Computed values

gaseous Si(NMe2)2(OMe), name: bis(dimethylamido)(methoxo)silicon / ωB97M-V//ωB97X-D3(BJ) / ionized-orbital character not attributable to occupied free-atom shells (vertical ionization): 5 % / √⟨r²⟩ of the orbital emptied upon vertical ionization: 1.8 Å